Simulation summary

Compound	Symmetry	System	Functional	Remark	Result
Zr$_2$TaIn	P4/mmm	-	PBEsol	-	E$_{form}$ -0.16 eV/atom
BiSb$_3$Se$_4$Te$_2$	Pm	-	rVV10	without LO-TO splitting	highest-frequency Γ mode without LO–TO splitting 174 cm⁻¹
Ba$_2$TaO$_4$	I4/mmm	-	OFR2	-	E$_{form}$ -2.93 eV/atom
SrZnOTe	P63mc	+1.5% biaxial strain in the (10-10) plane, other dimensions held	r2SCAN	-	lowest optical-branch frequency at the BZ center (negative for an imaginary mode) 36.83 cm⁻¹; one-third of the trace of the high-frequency dielectric tensor 5.412; long-wavelength index of refraction (isotropic average) 2.326
BaNiZnAs2	I-4m2	-	WC	-	density of electronic states g(E) within roughly 0.2 eV on either side of the Fermi level 0.602 states/eV per atom
CdZn$_3$S$_3$Te	P3m1	-	AM05	-	calculated smallest valence-to-conduction band gap at the same k-point 0.226 eV
Ge6SSeTe4	P3m1	-1% biaxial strain in the (0001) plane	r2SCAN+rVV10	-	calculated smallest valence-to-conduction band gap at the same k-point 0.744 eV
V5Al	Cmmm	at 20 GPa	PET-OMat-S (machine-learned potential)	without LO-TO splitting	highest-frequency Γ mode without LO–TO splitting 454 cm⁻¹
Al4As3Sb	Amm2	-	r2SCAN	-	mean atomic volume 24.5 Å³/atom
HfZrMoRh	P4mm	-	vdW-DF2	doubtful: it includes the strain energy of another functional's geometry	E$_{form}$ -0.48 eV/atom
hexagonal MnCoGe	-	-	HSE06	-	calculated band gap E$_g$ 0.00 eV
Lu$_2$RuNi$_3$	R$\bar{3}$m	(10$\bar{1}$0) in-plane biaxial strain of -2.4%	WC	-	mean atomic volume 14.3 Å³/atom